Computed values

r2SCAN+rVV10 predicts that a single Sb adatom on θ-TaN(0001), with a full layer of NH in the places of the next N (unreacted adsorbed state) (remark: this method missed its lab check; the program warned about an electronic state; the slab's magnetism may be an artefact; an idealized termination) has an atomic binding energy to the surface, referenced to the atom in vacuum (positive if bound) of 0.90 eV.
optB86b-vdW on r2SCAN geometries gives vacancy-mediated Al self-diffusion in RhAl in #221 (self-diffusion, element-rich limits from the pure elements or the onset of spontaneous vacancy formation, other compounds neglected) (remark: the same calculation in r2SCAN missed its lab check; diffusion in real samples may be far faster) an activation energy of diffusion with equilibrium vacancies, Rh-rich of 1.96 eV and an activation energy of diffusion with equilibrium vacancies, Al-rich of 3.69 eV.
PBEsol on r2SCAN geometries predicts that Cd diffusing by the vacancy mechanism in Mo3Al in #223 (Mo-site substitutional–vacancy pair, vacancy also on the Mo site) (remark: not checked against measurements) has an E_b(solute–vacancy), with E_b > 0 for attraction of 1.58 eV.
r2SCAN gives the H_i defect in CoSi2 in #225 (alternative low-energy configuration, H coordinated to 2 Si and 2 Co, 1.33 Å from the closest Si site of the defect-free lattice) (remark: rough, from a coarse k-mesh) a V_rel of 3.5 Å³.
HSE06 predicts that a near-interface Al-O bond (regular, non-defective) in the Al2SiO5/GaN(0001) stack (1.1 Å into the amorphous Al2SiO5 from interface 2, the N face, (000-1), of GaN against Al2SiO5, total charge 0, reaction: Al-O + H2 → Al-H + H-O) (remark: one path at one site in one model; the bonds that change differ from those named; the products have a lower arrangement; not checked against measurements) has an E_a,rev of 0.59 eV and a ΔE = E_final − E_initial of 0.66 eV.
HSE06+D3(BJ) predicts that an O vacancy near the interface of a-SiO2 on ML MoS2 (distance to interface 1 = 6.1 Å, in a-SiO2, Si coordination number 2) (remark: one site in one model; a metastable level; this method missed its lab check) has a (+1/0) charge transition level above the VBM of amorphous SiO2 of 2.82 eV and a depth of the (+1/0) defect level below the conduction band edge of amorphous SiO2 of 4.65 eV.
RPBE gives titanium at a Σ3 (112)[1-10] symmetrical tilt grain boundary in face-centered cubic rhodium (1.41 solute atoms/nm²) (remark: the same calculation in r2SCAN missed its lab check) a most negative segregation energy among the sites, from the most stable site in bulk Rh (negative = attractive) of -0.09 eV.
rev-vdW-DF2 gives an ordered monolayer of the sulfonic acid C6H6O3S (R-SO3H → RSO3* + H*, R = phenyl, H* on a surface anion) on bare SnO2(110) in the rutile structure (3.11 molecules/nm², 2 per cell) (remark: not checked against measurements; sensitive to the slab's thickness) an average reaction energy per adsorbate (uncoated surface and gas as reference, negative = favourable) of -2.87 eV and a grafting energy per unit area from the vapour onto the ungrafted surface (negative = favourable) of -8.9 eV/nm².
optB88-vdW//rev-vdW-DF2 gives the reaction MoCp(CO)2(NO)* + O* → Mo(CO)2(NO)* + cyclo[CH(O)CHCHCHCH]* on Mo(110) precovered with 4.6 O per nm² (surface cell area 1.75 nm²) (remark: the same calculation in rev-vdW-DF2 missed its lab check on clean surfaces' barriers; the clean surface's value is doubtful; only an estimate, as no saddle converged; the clean surface's cell may differ in width; further bonds break past the saddle) a change in apparent activation energy relative to the clean surface, both measured from the gas phase of -0.22 eV.
PBEsol on HSE06 geometries gives S on O's site next to a vacancy of Si in α-quartz SiO2 in P3221 (charge +1, spin 1/2, about C1 symmetry, nucleus: O with 1 S at 1.59 Å and 1 Si at 1.66 Å, 1.59 Å from the atom with the most spin) (remark: this charge is never the stable one) a ¹⁷O A_iso of -0.17 MHz, an electron–nuclear dipolar coupling constant T for ¹⁷O (A∥ = A_iso + 2T) of -11.3 MHz, a ¹⁷O quadrupole coupling constant of -8.34 MHz and a N↑ − N↓ in the atom's Voronoi cell of 0.065 electrons.
r2SCAN-D4//ωB97X-D3(BJ) gives the gas-phase dissociative electron attachment e⁻ + BMe2(acac) → BMe2 + acac⁻ (acac: acetylacetonato) (remark: not checked against measurements) a 0 K thermochemical threshold energy of 2.67 eV.
r2SCAN predicts that the P_C–Mg_Si pair in 4H-SiC (4H polytype, charge -1, C3v symmetry, local vibrational mode: the 3rd highest of 5, mostly of atoms other than the defect's Mg, 2-fold degenerate, in a phonon gap) has a kinetic energy fraction of the mode localized on a C neighbor at 2.57 Å from the defect Mg of 0.20, a largest single-atom fractional contribution to the mode kinetic energy among the 3 C neighbors 2.04 Å away from the Mg of the defect of 0.16, a 2nd largest fractional contribution to the mode kinetic energy among the 3 C neighbours 2.04 Å away from the Mg of the defect of 0.14, a 3rd largest fractional contribution to the mode kinetic energy among the 3 C neighbors 2.04 Å away from the Mg of the defect of 0.13, a fraction of the mode's kinetic energy localized on the defect's Mg atom of 0.09 and a modal KE fraction (nearby Si, higher value of 2) of 0.03.
r2SCAN+rVV10 + transition-state theory with a kT/h prefactor gives a Si dangling bond (backed by three O) near the interface of SiO2 on Si0.5Ge0.5(001) strained to Si (3.6 Å into the amorphous SiO2 from interface 2, total charge 0, reaction: Si-H + HF → Si-F + H2) (remark: one path at one site in one model; the reactants have a lower arrangement; not checked against measurements) a log10 of the zero-point-energy-corrected forward reaction frequency in Hz (s⁻¹) at 125 °C of -0.1 and a log10 of the zero-point-energy-corrected forward reaction frequency in Hz (s⁻¹) at 400 °C of 5.4.
harmonic transition-state theory on rev-vdW-DF2 gives the reaction Ru(cymene)(chd)* → Ru(chd)* + cymene* on Ru(10-15) precovered with 0.6 cymene per nm² (1.69 nm² cell, chd: 1,3-cyclohexadiene, cymene: p-cymene) (remark: this method missed its lab check on clean surfaces' barriers; the barrier may be far too high, as the path may not begin at the reactant's lowest pose; the search may have missed a lower arrangement of the layer; may be too fast, as any rise to the separated fragments isn't counted) a log10 γ (reaction probability per gas-phase collision with the surface, no blocking by the layer, 300 °C) of 0.0.
r2SCAN predicts that a single interstitial Zn atom in a-Y2O3 (charge state 0, averaged over the lowest-energy site in each cell) (remark: a learned potential made the glass) has a net Bader charge of Zn of 0.12 e and a total spin moment M_tot of 0.0 μB.
harmonic transition-state theory on optB88-vdW//rev-vdW-DF2 gives the surface reaction MoCl4(ad) → MoCl3(ad) + Cl(ad) on the Si termination of tetragonal MoSi2(112) in the presence of preadsorbed Si (16.9 atoms per nm²) (surface cell area 1.24 nm²) (remark: the same calculation in rev-vdW-DF2 missed its lab check on clean surfaces' barriers; the surface itself rearranges; the layer rearranges into a lower form than its reference; the layer has a lower arrangement that the search missed; counts from the reactant's rearranged layer; the barrier may be too low, as DFT didn't follow the whole path; may be too fast, as any rise to the separated fragments isn't counted) a log10(k_f/s⁻¹) at 200 °C of 11.0, a log10(k_f/s⁻¹) at 300 °C of 11.3 and a log10(k_f/s⁻¹) at 400 °C of 11.6.
r2SCAN predicts that an N vacancy near the interface of Si3N4 on Si(001) (2.3 Å into the amorphous Si3N4 from interface 2, at a site bonded to 3 Si) (remark: one site in one model; includes a wider rearrangement of the stack; the carrier is trapped on other atoms nearby; its rebonding leaves an atom further out short of a bond; the same calculation in HSE06 missed its lab check) has an effective U for charge state 0 of 0.21 eV.
ωB97M-V/SMD//B3LYP-D4 predicts that the aqueous cleavage of the Si-N bond of Si(NHSiH3)F2-NHSiH3 (a cluster model of silicon nitride) by F⁻ with NH4⁺ (3 further explicit waters, etchant at 1 mol/L, its parts already together, associative path) (remark: this method missed its lab check; a lower path may exist; ωB97M-V's Si-N barriers are far below those from measured etch rates) has a gas-phase electronic component of the free-energy barrier at 25 °C of 40.0 kJ mol⁻¹, a solvation contribution to the Gibbs free energy of activation (implicit solvent, 25 °C) of 17.3 kJ mol⁻¹, a ZPE correction to the activation free energy at 25 °C of -4.1 kJ mol⁻¹, a ΔH_therm contribution to ΔG‡(25 °C) of -0.4 kJ mol⁻¹ and an entropic component of the activation free energy (−TΔS, 25 °C) of -0.7 kJ mol⁻¹.
PW6B95-D3(BJ)//ωB97X-D3(BJ) gives the gas-phase protolysis Sn(CH3)F3 + HF → SnF4 + CH4 a ΔH_rxn at 298 K of -17.8 kJ mol⁻¹.
HSE06 on r2SCAN+rVV10 geometries predicts that a free-standing (010) slab of polar orthorhombic (Pca21) Hf0.5Zr0.5O2 with 8 cation layers (spontaneous polarization along c, Hf/Zr/Hf/Zr plane sequence, top and bottom surfaces each with 2 H2O added per 27 Å²) (remark: not checked against measurements) has a relative energy ΔE taking the bulk m-phase (P21/c) and isolated H2O at 0 K as zero of 53.1 meV per cation.
r2SCAN+rVV10 predicts that polar orthorhombic (Pca21) ZrO2 with Ca on 6.25% of the cation sites and compensating vacancies on 3.12% of the O sites ((111) film at 0% biaxial strain, one quasi-random Zr30Ca2O62 cell, single domain, axis 1 the long one and 3 along the polarization as counted from fluorite) (remark: the polar phase is strongly distorted) has a frozen-ion piezoelectric constant e33 of 0.43 C m⁻², an ionic contribution to the piezoelectric coefficient e33 of -0.07 C m⁻² and a clamped-ion elastic stiffness constant c33 of 437 GPa.
harmonic transition-state theory on rev-vdW-DF2 predicts that Mo(NH3)Br* dissociation to MoBr* + NH3* on β-Mo2N(001) (Mo/N termination) (remark: this method missed its lab check on barriers; the program warned about an electronic state) has a log10 k_b (s⁻¹ per site, unit coverages) at 300 °C of 7.1.
transition-state theory on r2SCAN+rVV10 predicts that the etch step (*C)2(*CH)CH + HCl(g) → (*C)2(*CH)CCl + H2(g) (HCl replacing H) on C(100)-(2×1) diamond surface bearing two H per surface dimer, one on each atom (1.01 nm² surface cell) (remark: this method missed its lab check on barriers) has a log10 reaction rate (s⁻¹ per free site, from gas, 1 Torr, 25 °C) of -45.6, a log10 reaction rate (s⁻¹ per free site, from gas, 1 Torr, 250 °C) of -24.1, a log10 reaction rate (s⁻¹ per free site, from gas, 1 Torr, 600 °C) of -12.4, a log10(k/s⁻¹) for barrier crossing from the adsorbed state at 25 °C of -39.6 and a log10(k/s⁻¹) for barrier crossing from the adsorbed state at 250 °C of -17.3.
r2SCAN-D4/SMD//B3LYP-D4 predicts that the aqueous cleavage of the In-O bond of InCl2(H2O)-OIn(OH)2(H2O) (a cluster model of In2O3) by acid hydrolysis with H3O⁺ (3 further explicit waters, etchant at 1 mol/L, hydrolysis) (remark: this method missed its lab check; the change with temperature is unreliable; the metal has fewer neighbors than in many solids, so may react far more easily than its film; the metal may hold too few waters; ωB97M-V's barriers on metals are below measured ones; forms with a further bridge, which can be much lower, were left out) has a log10 of the per-bond transition state theory rate in s⁻¹ at 80 °C in 1 M etchant of 7.6 and a log10 of the per-bond transition state theory rate in s⁻¹ at 160 °C in 1 M etchant of 8.4.